r2SCAN+rVV10 run on amorphous SiO2 with 1.4 × 10¹⁴ free OH groups/cm², etch step (*O)3Si(OH) + HF(g) → (*O)2SiF(OH) + *OH (HF breaking the Si-O back bond), surface Si with pre-reaction bonds to O of 1.62, 1.63, 1.65 and 1.66 Å, of which the 1.66 Å one breaks, lateral cell area 1.45 nm² (remark: one patch of a glass that a learned potential made; one site of one small amorphous model; the surface is metastable, as it has a lower form) finished: highest occupied level of the slab (before the step, relative to vacuum) = -8.00 eV, lowest unoccupied level of the slab (before the step, relative to vacuum) = -2.21 eV, change in the cell's outward dipole (at the transition state, from the surface before the step) = 0.02 e Å
r2SCAN+rVV10 run on amorphous HfO2 with 6.7 OH per nm², full inhibitor layer of ethanethiol (bound by EtSH + OH* → C2H5S* + H2O), 1.19 nm² cell, 3.3 molecules per nm² (remark: one patch of a glass that a learned potential made) finished: highest occupied level of the slab (relative to vacuum) = -5.71 eV, lowest unoccupied level of the slab (relative to vacuum) = -1.82 eV
r2SCAN+rVV10 run on pristine β-Si3N4(0001), etch step *Si + *NH2 + HCl(g) → *Si-Cl + NH3(g) (HCl turning NH2 into NH3; once the site has reacted with 2 HCl), 1.50 nm² surface cell (remark: the surface is metastable, as it has a lower form) finished: highest occupied level of the slab (before the step, relative to vacuum) = -6.05 eV, lowest unoccupied level of the slab (before the step, relative to vacuum) = -3.46 eV, change in the cell's outward dipole (at the transition state, from the surface before the step) = 0.25 e Å, Hirshfeld charge of the reacting N atom (at the transition state) = -0.28 e
r2SCAN+rVV10 run on (000-1) face of 4H-SiC terminated by hydrogen, reaction Al(CH3)3(g) + H* → Al(CH3)2* + CH4(g) (exchange with a surface group; the two bonds swap partners) at a surface C atom, 0.98 nm² supercell (remark: its k-points omit Γ, so the gap may be too wide) finished: highest occupied level of the slab (before the step, relative to vacuum) = -4.18 eV, lowest unoccupied level of the slab (before the step, relative to vacuum) = -0.94 eV, highest occupied level of the slab (after the step, with any gaseous product gone, relative to vacuum) = -4.41 eV
r2SCAN+rVV10 run on GaN(10-10) with all outermost Ga and N atoms singly capped by F and H respectively, etch step *NH + HCl(g) → Cl (on 1 Ga) + *NH-H (HCl splitting its H-Cl bond), 0.99 nm² surface cell finished: highest occupied level of the slab (before the step, relative to vacuum) = -8.09 eV, lowest unoccupied level of the slab (before the step, relative to vacuum) = -5.20 eV, change in the cell's outward dipole (at the transition state, from the surface before the step) = -0.07 e Å
r2SCAN+rVV10 run on H-covered AlN(000-1), reaction InCH3(g) → InCH3* (adsorption of a growth species), H on three top atoms in four, 1.00 nm² cell (remark: its k-points omit Γ, so the gap may be too wide) finished: highest occupied level of the slab (before adsorption, relative to vacuum) = -4.28 eV, lowest unoccupied level of the slab (before adsorption, relative to vacuum) = -0.70 eV, highest occupied level of the slab (with the molecule adsorbed, relative to vacuum) = -4.37 eV, lowest unoccupied level of the slab (with the molecule adsorbed, relative to vacuum) = -2.26 eV
r2SCAN+rVV10 run on pristine monoclinic ZrO2(-111) slab after swapping 0.8 O atoms per nm² for 2 F atoms each, 1.33 nm² surface cell finished: highest occupied level of the slab (relative to vacuum) = -6.92 eV, lowest unoccupied level of the slab (relative to vacuum) = -2.81 eV
r2SCAN+rVV10 run on H-covered AlN(0001)-2×2 with N adatoms, neutral Ga atom on Al's site, 1.00 nm² supercell (remark: its k-points omit Γ, so the gap may be too wide) finished: highest occupied level of the slab (with Ga in the top atomic layer (a covered site), relative to vacuum) = -6.20 eV, lowest unoccupied level of the slab (with Ga in the top atomic layer (a covered site), relative to vacuum) = -1.94 eV, highest occupied level of the slab (with Ga in the top atomic layer (a site that bears an adatom), relative to vacuum) = -6.26 eV, lowest unoccupied level of the slab (with Ga in the top atomic layer (a site that bears an adatom), relative to vacuum) = -2.11 eV
r2SCAN+rVV10 run on a-InGaZnO4 (6.9 OH/nm²), reaction O-H* + InCl3 → O-InCl2* + HCl (first ligand exchange), 1.16 nm² supercell (remark: one patch of a glass that a learned potential made) finished: highest occupied level of the slab (before the step, relative to vacuum) = -5.86 eV, lowest unoccupied level of the slab (before the step, relative to vacuum) = -3.99 eV, change in the cell's outward dipole (at the transition state, from the surface before the step) = -0.50 e Å
r2SCAN+rVV10 run on Si(100)-(2×1) slab with one H per dimer atom, after 5.1 HCl molecules per nm² are adsorbed, 1.18 nm² surface cell (remark: a rebuilt layer, which a real surface needn't reach; this method missed its lab check on level shifts) finished: highest occupied level of the slab (relative to vacuum) = -5.83 eV, lowest unoccupied level of the slab (relative to vacuum) = -4.16 eV
r2SCAN+rVV10 run on amorphous Si2N2O with 1.7 NH2, 3.4 OH and 3.4 NH per nm², full inhibitor layer of (dimethylamino)trimethylsilane (bound by SiMe3(NMe2) + H* → SiC3H9* + C2H7N), 1.18 nm² cell, 2.5 molecules per nm² (remark: one patch of a glass that a learned potential made; the slab has a lower form) finished: highest occupied level of the slab (relative to vacuum) = -4.98 eV, lowest unoccupied level of the slab (relative to vacuum) = -0.66 eV
r2SCAN+rVV10 run on clean Si(001)-2×1, with its top layer of Sb, reaction Sn (adatom) + Sb (top layer) → Sn (top layer) + Sb (adatom) (incorporation of an adatom), 2.36 nm² supercell (remark: includes a rearrangement of the surface; its k-points omit Γ, so the gap may be too wide) finished: highest occupied level of the slab (with Sn as an adatom, relative to vacuum) = -5.12 eV, lowest unoccupied level of the slab (with Sn as an adatom, relative to vacuum) = -4.13 eV, highest occupied level of the slab (with Sn in the top layer, and the Sb atom that it displaced as an adatom nearby, relative to vacuum) = -5.19 eV, lowest unoccupied level of the slab (with Sn in the top layer, and the Sb atom that it displaced as an adatom nearby, relative to vacuum) = -4.32 eV
r2SCAN+rVV10 run on (100)-oriented Si0.5Ge0.5 with a 2×1 surface whose dimer atoms each carry one H, etch step (*Ge)(*GeH)(*Si)Si(OH) + H2O(g) → (*Ge)(*Si)Si(OH)2 + *GeH2 (H2O breaking the Si-Ge dimer bond), 1.22 nm² surface cell, reaction at Si breaking its 2.46 Å bond, initial-state bond distances 1.66 Å (O), 2.36 Å (Si), 2.40 Å (Ge) and 2.46 Å (Ge) (remark: its k-points omit Γ, so the gap may be too wide; one random arrangement of the alloy) finished: highest occupied level of the slab (before the step, relative to vacuum) = -4.92 eV, lowest unoccupied level of the slab (before the step, relative to vacuum) = -3.29 eV
r2SCAN+rVV10 run on Ge(111) with a monolayer of H (one on each outermost Ge atom), etch step (*Ge)SiHF2 + HCl(g) → *GeH + SiHClF2(g) (HCl breaking the last Si-Ge back bond), 1.25 nm² surface cell (remark: its k-points omit Γ, so the gap may be too wide) finished: highest occupied level of the slab (before the step, relative to vacuum) = -4.89 eV, lowest unoccupied level of the slab (before the step, relative to vacuum) = -3.41 eV, highest occupied level of the slab (after the step, with any gaseous product gone, relative to vacuum) = -4.69 eV
r2SCAN+rVV10 run on fluorinated C-type (bixbyite) Y2O3(111) with 3.1 μ-F per nm², etch step *YF2 + HCl(g) → *YF2-Cl + H (on 1 O) (HCl splitting its H-Cl bond), 1.94 nm² surface cell finished: highest occupied level of the slab (before the step, relative to vacuum) = -6.08 eV, lowest unoccupied level of the slab (before the step, relative to vacuum) = -1.84 eV, change in the cell's outward dipole (with the products adsorbed, from the surface before the step) = -0.59 e Å
r2SCAN+rVV10 run on hexacoordinate site on the (100) face of ScF3, 1.62 nm² surface cell finished: highest occupied level of the slab (relative to vacuum) = -10.08 eV, lowest unoccupied level of the slab (relative to vacuum) = -4.12 eV
r2SCAN+rVV10 run on a-Al2O3 (7.2 OH/nm²), full inhibitor layer of octylphosphonic acid (bound by OctPO3H2 → OctPO3H2*), surface cell area 1.11 nm², 4.5 molecules nm⁻² (remark: one patch of a glass that a learned potential made; some protons have moved; the slab has a lower form) finished: highest occupied level of the slab (relative to vacuum) = -6.03 eV, lowest unoccupied level of the slab (relative to vacuum) = -1.43 eV
r2SCAN+rVV10 run on MgCl2(10-14) surface, 1.56 nm² surface cell finished: highest occupied level of the slab (relative to vacuum) = -7.84 eV, lowest unoccupied level of the slab (relative to vacuum) = -1.73 eV
r2SCAN+rVV10 run on CuO (111) surface, no adsorbates, 1.39 nm² surface cell (remark: a lower magnetic state may exist; r2SCAN+rVV10 distorts this crystal's cell) finished: highest occupied level of the slab (relative to vacuum) = -5.41 eV, lowest unoccupied level of the slab (relative to vacuum) = -5.01 eV